First-principles data

| Formula | Space group | Functional | Direct absorption onset at α = 1 μm⁻¹ [eV] | Calculated absorption onset energy minus bandgap [eV] | Direct absorption onset at α = 10 μm⁻¹ [eV] | α at 589 nm (direct transitions only) [per μm] | Theoretical maximum power conversion efficiency of a 0.5 μm thick solar cell from direct absorption [%] |
|---|---|---|---|---|---|---|---|
| In8Ni2BaO15 | Cmc21, #36 | r2SCAN+U shifted to the HSE06 gap | 3.55 | 0.77 | 4.29 | 0.00 | 1.6 |
| bismuth orthoborate (BiBO3) | Pna21, #33 | r2SCAN shifted to the HSE06 gap + SOC | 3.86 | 0.04 | 4.17 | 0.00 | 0.1 |
| Al4SrSe7 | Pmn21, #31 | r2SCAN+rVV10 shifted to the HSE06 gap | 3.76 | 0.23 | 4.22 | 0.00 | 0.4 |
| PbNa3K3Cl8 | R-3m, #166 | r2SCAN+rVV10 shifted to the HSE06 gap | 5.27 | 0.28 | 5.37 | 0.00 | 0.0 |
| SrYb(CN2)Br2 | Cm | r2SCAN shifted to the HSE06 gap | 3.27 | 0.36 | 3.42 | 0.00 | 2.6 |
| Cs2PbCu2Cl6 | C2/m | r2SCAN shifted to the HSE06 gap + SOC | 3.21 | 0.24 | 3.44 | 0.00 | 2.6 |
| ScCoCsF6 | C2/m, #12 | r2SCAN+U shifted to the HSE06 gap | 6.00 | 0.90 | 7.32 | 0.00 | 0.0 |
| CrB2O4 | C2/c | r2SCAN+U shifted to the HSE06 gap | 3.53 | 0.24 | 6.82 | 0.00 | 1.1 |
| Ti2Ca2BaO7 | I4/mmm, #139 | r2SCAN shifted to the HSE06 gap | 4.14 | 0.89 | 4.41 | 0.00 | 0.4 |
| VNa2OF5 | P1, #1 | r2SCAN shifted to the HSE06 gap | 5.15 | 0.18 | 6.06 | 0.00 | 0.0 |
| ZnBaOTe | P3m1, #156 | r2SCAN+rVV10 shifted to the HSE06 gap | 2.92 | 0.02 | 3.54 | 0.00 | 5.5 |
| K2SnS6O21 | P-3 | r2SCAN shifted to the HSE06 gap | 5.87 | 0.10 | 7.27 | 0.00 | 0.0 |
| C8H12MgN2O8 | P21/c, #14 | r2SCAN+rVV10 shifted to the HSE06 gap | 5.93 | 0.22 | 6.11 | 0.00 | 0.0 |
| LaNb2O6Cl | Pnma | r2SCAN shifted to the HSE06 gap | 4.44 | 0.29 | 4.78 | 0.00 | 0.0 |
| LiMgN2H18B3 | P63/m, #176 | r2SCAN shifted to the HSE06 gap | 8.09 | 0.20 | 8.35 | 0.00 | 0.0 |
| C17H14N2O2 | P-1, #2 | r2SCAN+rVV10 shifted to the HSE06 gap | 3.50 | 0.03 | 3.61 | 0.00 | 1.2 |